Simulation summary

Task: estimate the r2SCAN+rVV10 result for the band of the O-H stretch of weakly hydrogen-bonded OH bonded to two Hf (the higher in wavenumber of 2 such; one mode per cell) at the reacting site before the step O-HfCl3* + H2O → O-HfCl2(OH)* + HCl (earlier: HfCl4 binds at O-H and loses Cl as HCl) on a-HfO2 terminated by OH at an areal density of 6.7 nm⁻² (simulation cell of 1.2 nm²) (remark: such values missed their lab check in r2SCAN+rVV10; one small patch, and a learned potential made the glass; rough for a hydrogen-bonded group).
Answer: fundamental frequency in the Morse oscillator model 3538 cm⁻¹

Q: What does LAK on r2SCAN geometries give for an O atom (bonded to 1 In, 1 Ga and 1 Zn; 3.72 Å from the defect) at interstitial H (charge +1; as a hydroxyl; nearest metals Zn at 2.4 Å, Zn at 2.4 Å, Zn at 2.5 Å, In at 2.7 Å and Zn at 2.8 Å) in amorphous InGaZnO_x (In/Ga/Zn molar ratio 1/1/2) (remark: such values missed their lab check; a learned potential made the glass; includes a lasting rearrangement of the glass)?
A: The ¹⁷O QCC (C_Q) is 4.42 MHz.

Task: estimate the rev-vdW-DF2 result for the reaction Si2H6* → SiH3SiH2* + H* on Ir(111) precovered with 2.5 Me-amd per nm² (1.61 nm² cell, Me-amd: N,N'-dimethylacetamidinate) (remark: this method missed its lab check on clean surfaces' barriers; the saddle is mainly another motion than the bond's breaking; further bonds break past the saddle).
Answer: transition-state energy relative to the gas-phase reactant -0.17 eV

Task: estimate the HSE06 result for Mo on the In site paired with N on the O site in bixbyite In2O3 [Ia-3] (charge +1, spin 1/2, on the In site with 6 O at a mean 2.19 Å, about C1 symmetry, nucleus: In with 6 O at 2.17 to 2.25 Å, 3.44 Å from the atom with the most spin) (remark: the isotropic part lacks core polarization).
Answer: A_iso(¹¹⁵In) 47.0 MHz and ¹¹⁵In dipolar hyperfine coupling T (A∥ = A_iso + 2T) 0.99 MHz

Q: What does DD-PBE0 + transition-state theory with r2SCAN prefactors give for substitutional F at the O site in low-density amorphous InGaZnO4 (ρ = 5.53 g/cm³) (avg. over sites) (remark: a learned potential made the glass; not checked against measurements; a lower hop is often missed; one hop doesn't show how mobile it is)?
A: The log10(rate/s⁻¹) of the lowest-barrier F hop to a new site, q = +1, T = 100 °C is -6.7, the log10(rate/s⁻¹) of the lowest-barrier F hop to a new site, q = +1, T = 250 °C is -1.0 and the log10(rate/s⁻¹) of the lowest-barrier F hop to a new site, q = +1, T = 400 °C is 2.2.

Task: estimate the r2SCAN on r2SCAN+rVV10 geometries result for the reaction P=O + H2 → P(H)-OH of one molecule with one P=O bond in borophosphosilicate glass with a 3:2:14 molar ratio of boron to phosphorus to silicon (model composition Si28B6P4O75) (representative site with d(P=O) = 1.45 Å, nearest-neighbour O at 1.45, 1.57, 1.57 and 1.58 Å from the attacked P, =O atom bound to 1 P) (remark: the same calculation in r2SCAN+rVV10 missed its lab check on reaction energies; the glass is a bond-switching model).
Answer: ΔE_rxn (vs. free molecule + empty glass, negative = favourable) 0.78 eV

Task: estimate the PBEsol ΔSCF on r2SCAN geometries result for B on the Ga site paired with Te on the As site in zinc-blende GaAs (charge +1, atom: Te with 1 B at 2.39 Å and 3 Ga at 2.72 Å, part of the defect) (remark: such values missed their lab check, which had only other elements; one k-point can split like atoms by about 0.3 eV).
Answer: Te 3d binding energy minus that of tellurium substituting for arsenic in charge state +1 0.18 eV

Q: What does r2SCAN give for an O atom (of a hydroxyl; neighbours Ga at 1.91 Å (which has 4 O), Zn at 1.96 Å (3 O), Zn at 2.18 Å (5 O); H at 1.008 Å; 1.01 Å from the defect) at an O vacancy holding two H (charge +2; as one H on metal and a hydroxyl; the missing O was bonded to 1 Ga and 3 Zn; nearest metals Zn at 1.7 Å, Zn at 2.0 Å, Zn at 2.9 Å, Ga at 3.0 Å and Zn at 3.1 Å) in amorphous Ga-Zn-O with Ga:Zn = 1:2 (remark: such values missed their lab check; a learned potential made the glass; includes a lasting rearrangement of the glass)?
A: The ¹⁷O QCC (C_Q) is 4.47 MHz and the asymmetry parameter of the nuclear quadrupole interaction is 0.68.

Q: What does r2SCAN ΔSCF give for Cl on the O site paired with Mg on the Zr site in monoclinic ZrO2 [P21/c] (charge +3, on the O site with 3 Zr at 2.05 to 2.16 Å, atom: O with 1 Cl at 1.65 Å, 1 Mg at 2.18 Å and 2 Zr at 2.28 to 2.72 Å, 1.7 Å from the defect) (remark: such values missed their lab check)?
A: The initial-state contribution to the O 1s core-level shift relative to the same site in the perfect crystal is 3.31 eV.

Task: estimate the transition-state theory on RPBE with r2SCAN+rVV10's prefactor result for a single osmium atom on the (110) face of molybdenum (remark: the same calculation in r2SCAN+rVV10 missed its lab check on barriers).
Answer: single-path hopping rate in the most favorable direction at 25 °C 0.043 s⁻¹, single-path hopping rate in the most favorable direction at 100 °C 22 s⁻¹, single-path hopping rate in the most favorable direction at 250 °C 27000 s⁻¹ and single-path hopping rate in the most favorable direction at 400 °C 1.4e+06 s⁻¹

Q: What does LAK on r2SCAN geometries give for an In atom (bonded to 6 O; 3.97 Å from the defect) at an O vacancy holding one H (charge +1; as H on metal; the missing O was bonded to 2 In and 1 Ga; nearest metals In at 1.8 Å, In at 2.2 Å, Ga at 2.8 Å, In at 3.2 Å and In at 3.6 Å) in amorphous InGaZnO_x (In/Ga/Zn molar ratio 10/1/1) (remark: such values missed their lab check, which had only other elements; a learned potential made the glass)?
A: The ¹¹⁵In quadrupole coupling C_Q (eQV_zz/h) is -189 MHz.

Task: estimate the LAK on r2SCAN geometries result for a Ga atom (bonded to 5 O; 3.85 Å from the defect) at an O vacancy (charge 0; the missing O was bonded to 1 In, 1 Ga and 2 Zn; nearest metals Zn at 1.7 Å, In at 1.7 Å, Zn at 1.8 Å, Ga at 2.4 Å and Ga at 3.6 Å) in amorphous In-Ga-Zn oxide (In:Ga:Zn = 1:4:1) (remark: such values missed their lab check; a learned potential made the glass).
Answer: C_Q(⁷¹Ga) 14.8 MHz

Task: estimate the r2SCAN result for an O atom (neighbours Ga at 1.79 Å (which has 4 O), Ga at 1.83 Å (4 O), Zn at 2.12 Å (5 O)) in amorphous Ga-Zn-O with Ga:Zn = 1:5 (non-defective cell, melt-quench realization 5) (remark: not checked against measurements; a learned potential made the glass).
Answer: initial-state contribution to the O 1s binding energy shift from the average over O atoms in the defect-free film 0.10 eV

Task: estimate the HSE06 result for extra O atom at an interstitial site near the amorphous HfO2/amorphous InGa3Zn2O8 interface (0.1 Å past interface 2 into the amorphous HfO2, for q = +2 bound to 1 In + 2 O, for q = -2 bound to 2 Ga + 1 In + 1 Zn) (remark: one site in one model; the glass itself may hold the carrier; the defect moves or rebonds away from this site; this method missed its lab check).
Answer: Fermi level above the amorphous InGa3Zn2O8 VBM at which charge states 0 and -2 have equal formation energy 2.24 eV, conduction band minimum of amorphous InGa3Zn2O8 minus the (0/-2) charge transition level 0.62 eV, Fermi level above the amorphous HfO2 VBM at which charge states 0 and -2 have equal formation energy 2.10 eV and conduction band minimum of amorphous HfO2 minus the (0/-2) charge transition level 3.45 eV

Q: What does r2SCAN+rVV10 give for the band of the O-C stretch of CH3 bonded to O (mixed with the Hf-O stretch of O bonded to C and Hf; the higher in wavenumber of 2 such; one mode per cell) at the reacting site after the step O-Hf(OMe)3* + H2S → O-Hf(OMe)2(SH)* + MeOH (earlier: Hf(OMe)4 monomer binds at O-H and loses OMe as MeOH) on Q³ α-cristobalite SiO2(101) surface (4.9 SiOH nm⁻²) (simulation cell of 1.6 nm²) (remark: such values missed their lab check in r2SCAN+rVV10; the product may have lower forms)?
A: The harmonic vibrational frequency is 1209 cm⁻¹ and the vibrational wavenumber in the harmonic approximation with hydrogen exchanged for deuterium is 1205 cm⁻¹.

Task: estimate the DD-r2SCAN result for the O self-interstitial in beta-Ga2O3 [C2/m] (total magnetic moment 0 μB for q = 0 and 1 μB for q = -1, metastable configuration at q = 0) (remark: a lower electronic state was found; one charge is never the lowest (negative U); from an extrapolated curve; such values missed their lab check).
Answer: Franck–Condon relaxation energy in charge state -1 after a vertical transition from charge state 0 5.09 eV

Q: What does B3LYP-D4/C-PCM give for the aqueous cleavage of the Si-O bond of Si(OH)F2-OH by HF2⁻ (3 further explicit waters, etchant at 1 mol/L, associative path) (remark: this method missed its lab check)?
A: The ΔG at 25 °C from the lower to the upper of the two points defining the ωB97M-V barrier is 24.5 kJ mol⁻¹.

Task: estimate the PBEsol ΔSCF on r2SCAN+rVV10 geometries result for an O atom (bonded to C, and to La of the surface; accepting an H bond from O) of intact adsorbed hexafluoroacetylacetone (enol) on bare hexagonal La2O3(0001) (coverage 0.83 per nm²) (remark: its lab check passed, but had no case like this; the substrate's O line converged slowly; a little less sure, as it converged slowly).
Answer: ΔBE(O 1s) vs. the substrate peak 2.57 eV

Q: What does harmonic transition-state theory on rev-vdW-DF2 give for the reaction Rh(acac)(CO)2* → Rh(acac)(CO)* + CO* on Rh(211) precovered with 7.9 O per nm² (1.78 nm² cell, acac: acetylacetonate) (remark: this method missed its lab check on clean surfaces' barriers; the surface itself rearranges; may be too fast, as any rise to the separated fragments isn't counted)?
A: The log10 k_f(200 °C) in s⁻¹ is 3.3, the log10 k_f(300 °C) in s⁻¹ is 4.8 and the log10 k_f(400 °C) in s⁻¹ is 5.9.

Task: estimate the r2SCAN result for Ti on B's site in cubic BAs [F-43m] (in its lowest form at each charge) (remark: not checked against measurements).
Answer: isotropic elastic dipole in charge state -1 with the Fermi level at the VBM (positive for lattice expansion) 18.0 eV

Q: What does HSE06 give for F on the O site paired with W on the Hf site in HfZrO4 [Pc] (polar orthorhombic phase, Hf and Zr in alternate (001) planes, charge -1, spin 1, on the O site with 2 Hf and 1 Zr at a mean 2.11 Å, about C1 symmetry, nucleus: W with 5 O at 2.05 to 2.25 Å, 1 F at 2.32 Å and 1 Zr at 2.81 Å, part of the defect and with the most spin) (remark: transition-metal guests' couplings missed their lab check; the orbital term is left out, and may be large; the isotropic part lacks core polarization; in a test radical the isotropic part was over 25% off the all-electron value)?
A: The dipolar hyperfine constant T(¹⁸³W) (A∥ = A_iso + 2T) is 7.80 MHz.

Q: What does PBE0-D3(BJ)/SMD//B3LYP-D4 give for aqueous-phase Hf–N bond scission by F⁻ in the model cluster Hf(OH)3-NHHf(OH)3 for the oxidised surface of hafnium nitride (3 extra explicit H2O, [etchant] = 1 M, incoming ligand coordinates to the metal first) (remark: this method missed its lab check; includes the metal's uptake of water; the metal may hold too few waters; forms with a further bridge, which can be much lower, were left out)?
A: The G_rel(TS2) at 25 °C (Hf–N bond rupture, isolated reactants = 0) is -106.6 kJ mol⁻¹.

Task: estimate the r2SCAN result for Pt on the Zn site in wurtzite ZnO [P63mc] (overall spin moment 2 μB when the defect charge is +2, 1 μB when it is +1) (remark: the spin is unsure).
Answer: offset ΔQ of the potential energy curve minima for charge states +2 and +1 6.76 amu^½ Å and largest shift in atomic position between the relaxed +2 and +1 charge states 0.34 Å

Q: What does r2SCAN+rVV10 give for the removal of one surface atom as SiF3(g) on F/Si(111), coverage 15.6 F nm⁻², adsorbed on the clean 2×2 adatom/rest-atom reconstruction (cell area 1.53 nm²) (remark: not checked against measurements; a rebuilt layer, which a real surface needn't reach; an upper bound)?
A: The removal energy of the most easily removed site found, with surface species providing any ligands is 3.15 eV.